Computed values

Li₂HgGeS₂Te₂ in C2, monoclinic | DFT-HSE06 | electron effective mass m*: 0.18 mₑ
Cd₃SbBrCl₂ in Pm, monoclinic | DFT-r2SCAN | electron effective mass m*: 0.22 mₑ
Ag₂HgSnSe₄ in I4̄2m, tetragonal | DFT-HSE06 | electron effective mass m*: 0.06 mₑ
Hg₂CuSbS₄ in I4̄2m, tetragonal | r2SCAN+SOC | electron effective mass m*: 0.46 mₑ